Relaxed structures from a DFT study of the reaction Si2H6(g) → Si2H5* + H* (dissociative adsorption; Si2H5 goes to the P atom and H to the Ge atom) at the two atoms of one dimer (bare Ge and bare P) on clean Ge(001)-2×1

They can include metastable forms and reference structures, such as a clean host or a free molecule. Learned potentials proposed many of the starting structures, and made any amorphous part.

A slab (Ge111H38PSi2, net moment 1 μB), relaxed in r2SCAN+rVV10 with the first 64 atoms held:
152
Lattice="16.001 0 0 0 16.001 0 0 0 27.5" pbc="T T F"
H 2 0.829 6
H 6 0.829 6
H 10.001 0.829 6
H 14.001 0.829 6
H 2 3.171 6
H 6 3.171 6
H 10.001 3.171 6
H 14.001 3.171 6
H 2 4.829 6
H 6 4.829 6
H 10.001 4.829 6
H 14.001 4.829 6
H 2 7.171 6
H 6 7.171 6
H 10.001 7.171 6
H 14.001 7.171 6
H 2 8.83 6
H 6 8.83 6
H 10.001 8.83 6
H 14.001 8.83 6
H 2 11.172 6
H 6 11.172 6
H 10.001 11.172 6
H 14.001 11.172 6
H 2 12.83 6
H 6 12.83 6
H 10.001 12.83 6
H 14.001 12.83 6
H 2 15.172 6
H 6 15.172 6
H 10.001 15.172 6
H 14.001 15.172 6
Ge 2 2 7
Ge 6 2 7
Ge 10.001 2 7
Ge 14.001 2 7
Ge 2 6 7
Ge 6 6 7
Ge 10.001 6 7
Ge 14.001 6 7
Ge 2 10.001 7
Ge 6 10.001 7
Ge 10.001 10.001 7
Ge 14.001 10.001 7
Ge 2 14.001 7
Ge 6 14.001 7
Ge 10.001 14.001 7
Ge 14.001 14.001 7
Ge 0 2 8.414
Ge 4 2 8.414
Ge 8.001 2 8.414
Ge 12.001 2 8.414
Ge 0 6 8.414
Ge 4 6 8.414
Ge 8.001 6 8.414
Ge 12.001 6 8.414
Ge 0 10.001 8.414
Ge 4 10.001 8.414
Ge 8.001 10.001 8.414
Ge 12.001 10.001 8.414
Ge 0 14.001 8.414
Ge 4 14.001 8.414
Ge 8.001 14.001 8.414
Ge 12.001 14.001 8.414
Ge 4.067 0 9.826
Ge 7.995 0 9.831
Ge 12.046 0 9.836
Ge 15.984 0 9.83
Ge 4.018 4.001 9.828
Ge 7.94 3.999 9.823
Ge 12.021 3.996 9.815
Ge 15.94 4.002 9.826
Ge 4.059 8 9.823
Ge 7.971 8.001 9.81
Ge 12.048 8 9.819
Ge 15.993 8.002 9.817
Ge 4.02 11.999 9.829
Ge 7.94 12.003 9.823
Ge 12.024 12.004 9.814
Ge 15.941 11.998 9.828
Ge 2.034 0.002 11.147
Ge 1.971 4.001 11.147
Ge 9.982 3.965 11.127
Ge 2.029 8.005 11.147
Ge 10.006 8 11.128
Ge 1.973 12.001 11.149
Ge 9.985 12.036 11.123
Ge 10.023 0.001 11.187
Ge 6.036 0 11.334
Ge 5.977 3.998 11.338
Ge 13.966 3.995 11.331
Ge 6.027 7.999 11.328
Ge 14.028 8.001 11.305
Ge 5.978 12.001 11.339
Ge 13.967 12.003 11.334
Ge 14.021 15.999 11.334
Ge 2.007 2.003 12.54
Ge 2.001 6.005 12.531
Ge 9.99 5.974 12.461
Ge 2.007 10.001 12.541
Ge 9.993 10.028 12.457
Ge 2.005 14.002 12.536
Ge 10.005 2.01 12.566
Ge 10.004 13.99 12.56
Ge 6.016 1.998 12.802
Ge 14.001 2.001 12.798
Ge 6.005 6.006 12.798
Ge 14.021 6.016 12.774
Ge 6.01 9.991 12.799
Ge 14.021 9.983 12.778
Ge 6.014 14.002 12.802
Ge 13.998 13.997 12.802
Ge 11.878 6.085 14.026
Ge 11.875 9.914 14.03
Ge 3.924 1.871 14.131
Ge 11.917 1.899 14.136
Ge 0.091 2.126 14.128
Ge 8.136 5.812 14.082
Ge 0.088 5.86 14.131
Ge 3.908 6.13 14.128
Ge 3.918 9.873 14.143
Ge 0.089 10.132 14.136
Ge 8.143 10.187 14.078
Ge 0.091 13.869 14.128
Ge 3.92 14.133 14.128
Ge 11.911 14.099 14.139
Ge 8.095 2.132 14.158
Ge 8.096 13.868 14.152
Ge 8.973 7.997 14.797
Ge 3.019 3.996 14.922
Ge 0.964 7.994 14.909
Ge 3.02 12.007 14.923
Ge 0.991 15.998 14.915
Ge 9.004 15.999 14.897
Ge 11.032 4.005 15.008
Ge 11.01 11.993 15.006
P 11.275 7.996 15.331
Ge 3.379 0 15.743
Ge 11.371 0 15.725
Ge 0.625 3.991 15.749
Ge 3.34 7.997 15.738
Ge 0.626 12.004 15.749
Ge 8.634 4.013 15.779
Ge 8.61 11.986 15.781
H 6.212 8.438 15.988
H 5.612 5.035 16.703
H 8.273 7.799 17.003
Si 6.787 7.937 17.262
Si 5.872 5.874 17.902
H 6.625 8.978 18.309
H 4.591 6.121 18.611
H 6.807 5.165 18.81

A slab (Ge111H38PSi2, net moment 1 μB), relaxed in r2SCAN+rVV10 with the first 64 atoms held:
152
Lattice="16.001 0 0 0 16.001 0 0 0 27.5" pbc="T T F"
H 2 0.829 6
H 6 0.829 6
H 10.001 0.829 6
H 14.001 0.829 6
H 2 3.171 6
H 6 3.171 6
H 10.001 3.171 6
H 14.001 3.171 6
H 2 4.829 6
H 6 4.829 6
H 10.001 4.829 6
H 14.001 4.829 6
H 2 7.171 6
H 6 7.171 6
H 10.001 7.171 6
H 14.001 7.171 6
H 2 8.83 6
H 6 8.83 6
H 10.001 8.83 6
H 14.001 8.83 6
H 2 11.172 6
H 6 11.172 6
H 10.001 11.172 6
H 14.001 11.172 6
H 2 12.83 6
H 6 12.83 6
H 10.001 12.83 6
H 14.001 12.83 6
H 2 15.172 6
H 6 15.172 6
H 10.001 15.172 6
H 14.001 15.172 6
Ge 2 2 7
Ge 6 2 7
Ge 10.001 2 7
Ge 14.001 2 7
Ge 2 6 7
Ge 6 6 7
Ge 10.001 6 7
Ge 14.001 6 7
Ge 2 10.001 7
Ge 6 10.001 7
Ge 10.001 10.001 7
Ge 14.001 10.001 7
Ge 2 14.001 7
Ge 6 14.001 7
Ge 10.001 14.001 7
Ge 14.001 14.001 7
Ge 0 2 8.414
Ge 4 2 8.414
Ge 8.001 2 8.414
Ge 12.001 2 8.414
Ge 0 6 8.414
Ge 4 6 8.414
Ge 8.001 6 8.414
Ge 12.001 6 8.414
Ge 0 10.001 8.414
Ge 4 10.001 8.414
Ge 8.001 10.001 8.414
Ge 12.001 10.001 8.414
Ge 0 14.001 8.414
Ge 4 14.001 8.414
Ge 8.001 14.001 8.414
Ge 12.001 14.001 8.414
Ge 4.064 0 9.824
Ge 7.99 0 9.826
Ge 12.062 0 9.824
Ge 15.986 0 9.829
Ge 4.017 4.002 9.83
Ge 7.938 3.999 9.824
Ge 12.018 3.997 9.817
Ge 15.937 4.003 9.827
Ge 4.066 8 9.828
Ge 7.975 8.001 9.816
Ge 12.054 8 9.818
Ge 15.995 8.001 9.82
Ge 4.018 11.998 9.83
Ge 7.937 12.002 9.824
Ge 12.019 12.004 9.817
Ge 15.937 11.999 9.827
Ge 2.033 0.001 11.147
Ge 1.968 4.002 11.147
Ge 9.978 3.983 11.131
Ge 2.033 8.002 11.147
Ge 10.017 8.001 11.128
Ge 1.968 11.999 11.146
Ge 9.978 12.019 11.13
Ge 10.034 0.001 11.15
Ge 6.03 0 11.33
Ge 14.025 0 11.335
Ge 5.976 4.009 11.342
Ge 13.963 4.002 11.334
Ge 6.031 8 11.341
Ge 14.03 8.001 11.308
Ge 5.977 11.992 11.342
Ge 13.964 12 11.334
Ge 2 2.002 12.538
Ge 9.999 1.999 12.537
Ge 1.998 6.002 12.537
Ge 9.958 5.989 12.482
Ge 1.998 10 12.54
Ge 9.958 10.013 12.483
Ge 2 14 12.535
Ge 9.999 14.003 12.534
Ge 5.999 2 12.791
Ge 13.996 2.003 12.797
Ge 6.017 6.009 12.819
Ge 14.006 6.019 12.784
Ge 6.017 9.992 12.817
Ge 14.006 9.982 12.783
Ge 6 14.001 12.793
Ge 13.996 13.998 12.799
Ge 11.863 6.129 14.046
Ge 11.864 9.871 14.047
Ge 3.914 1.873 14.132
Ge 11.906 1.89 14.135
Ge 0.085 2.129 14.13
Ge 8.086 2.128 14.127
Ge 0.082 5.867 14.135
Ge 8.14 5.895 14.115
Ge 3.911 6.131 14.135
Ge 3.913 9.87 14.136
Ge 0.081 10.13 14.135
Ge 8.139 10.103 14.115
Ge 0.086 13.869 14.129
Ge 8.087 13.87 14.126
Ge 3.913 14.129 14.131
Ge 11.904 14.11 14.134
Ge 0.985 -0.001 14.916
Ge 8.986 -0.001 14.911
Ge 3.014 4.002 14.922
Ge 10.97 4.014 14.945
Ge 0.967 7.999 14.918
Ge 3.014 11.999 14.922
Ge 10.969 11.987 14.945
Ge 8.869 7.999 15.209
P 11.28 8 15.392
Ge 3.375 0 15.744
Ge 11.375 0 15.742
Ge 0.619 3.996 15.749
Ge 8.588 4.012 15.728
Ge 3.352 8.001 15.735
Ge 0.619 12.002 15.749
Ge 8.588 11.986 15.728
H 6.079 6.279 16.345
H 6.084 9.733 16.346
Si 6.28 6.832 17.712
Si 6.275 9.179 17.714
H 7.579 6.319 18.223
H 7.569 9.694 18.235
H 5.191 6.306 18.578
H 5.178 9.7 18.573

A slab (Ge111H38PSi2, net moment 1 μB), relaxed in r2SCAN+rVV10 with the first 64 atoms held:
152
Lattice="16.001 0 0 0 16.001 0 0 0 27.5" pbc="T T F"
H 2 0.829 6
H 6 0.829 6
H 10.001 0.829 6
H 14.001 0.829 6
H 2 3.171 6
H 6 3.171 6
H 10.001 3.171 6
H 14.001 3.171 6
H 2 4.829 6
H 6 4.829 6
H 10.001 4.829 6
H 14.001 4.829 6
H 2 7.171 6
H 6 7.171 6
H 10.001 7.171 6
H 14.001 7.171 6
H 2 8.83 6
H 6 8.83 6
H 10.001 8.83 6
H 14.001 8.83 6
H 2 11.172 6
H 6 11.172 6
H 10.001 11.172 6
H 14.001 11.172 6
H 2 12.83 6
H 6 12.83 6
H 10.001 12.83 6
H 14.001 12.83 6
H 2 15.172 6
H 6 15.172 6
H 10.001 15.172 6
H 14.001 15.172 6
Ge 2 2 7
Ge 6 2 7
Ge 10.001 2 7
Ge 14.001 2 7
Ge 2 6 7
Ge 6 6 7
Ge 10.001 6 7
Ge 14.001 6 7
Ge 2 10.001 7
Ge 6 10.001 7
Ge 10.001 10.001 7
Ge 14.001 10.001 7
Ge 2 14.001 7
Ge 6 14.001 7
Ge 10.001 14.001 7
Ge 14.001 14.001 7
Ge 0 2 8.414
Ge 4 2 8.414
Ge 8.001 2 8.414
Ge 12.001 2 8.414
Ge 0 6 8.414
Ge 4 6 8.414
Ge 8.001 6 8.414
Ge 12.001 6 8.414
Ge 0 10.001 8.414
Ge 4 10.001 8.414
Ge 8.001 10.001 8.414
Ge 12.001 10.001 8.414
Ge 0 14.001 8.414
Ge 4 14.001 8.414
Ge 8.001 14.001 8.414
Ge 12.001 14.001 8.414
Ge 4.065 0 9.824
Ge 7.988 -0.001 9.825
Ge 12.057 0 9.827
Ge 15.985 0 9.828
Ge 4.02 4.003 9.83
Ge 7.94 3.999 9.823
Ge 12.018 3.997 9.817
Ge 15.939 4.002 9.826
Ge 4.066 8 9.828
Ge 7.97 8.003 9.812
Ge 12.049 7.999 9.821
Ge 15.995 8.001 9.821
Ge 4.02 11.999 9.829
Ge 7.939 12.002 9.823
Ge 12.019 12.003 9.818
Ge 15.937 11.999 9.827
Ge 2.032 0.001 11.145
Ge 1.97 4.001 11.145
Ge 9.978 3.987 11.13
Ge 2.034 8 11.15
Ge 10.006 8.005 11.126
Ge 1.97 12 11.145
Ge 9.978 12.02 11.133
Ge 10.027 0.003 11.154
Ge 6.032 0.001 11.331
Ge 14.023 -0.001 11.334
Ge 5.98 4.008 11.341
Ge 13.967 4.001 11.331
Ge 6.032 7.999 11.341
Ge 14.029 7.998 11.308
Ge 5.979 11.994 11.342
Ge 13.965 11.999 11.335
Ge 2.003 2.001 12.535
Ge 10.003 2.002 12.534
Ge 2 5.999 12.54
Ge 9.947 5.998 12.475
Ge 2.001 10.002 12.539
Ge 9.957 10.014 12.486
Ge 2 14.001 12.533
Ge 9.997 14.003 12.538
Ge 6.012 2.002 12.792
Ge 14 2.003 12.793
Ge 6.03 6.006 12.818
Ge 14.011 6.017 12.784
Ge 6.022 9.994 12.813
Ge 14.011 9.979 12.784
Ge 6.004 14.002 12.794
Ge 13.994 13.997 12.8
Ge 11.847 6.125 14.005
Ge 11.869 9.868 14.047
Ge 3.92 1.872 14.127
Ge 11.899 1.883 14.107
Ge 0.087 2.127 14.127
Ge 8.097 2.144 14.134
Ge 0.086 5.87 14.142
Ge 8.145 5.883 14.129
Ge 3.921 6.13 14.132
Ge 3.919 9.87 14.133
Ge 0.088 10.124 14.138
Ge 8.139 10.096 14.121
Ge 0.086 13.868 14.128
Ge 8.089 13.873 14.135
Ge 3.914 14.13 14.127
Ge 11.903 14.107 14.138
Ge 8.991 0.007 14.904
Ge 3.02 4 14.92
Ge 0.992 7.997 14.925
Ge 3.015 11.999 14.916
Ge 0.987 15.998 14.914
Ge 11.029 4.014 15.028
Ge 10.969 11.981 14.954
Ge 8.864 7.997 15.226
P 11.288 7.99 15.373
Ge 3.377 0.001 15.74
Ge 11.376 0.009 15.731
Ge 0.624 3.992 15.746
Ge 3.38 7.999 15.747
Ge 0.622 12.002 15.746
Ge 8.586 11.983 15.731
Ge 8.582 4.01 15.772
H 11.96 3.914 16.735
H 13.557 5.718 16.841
Si 12.587 4.966 17.672
H 9.753 6.428 17.664
Si 10.853 6.209 18.634
H 13.309 4.123 18.659
H 11.391 7.506 19.109
H 10.343 5.427 19.79
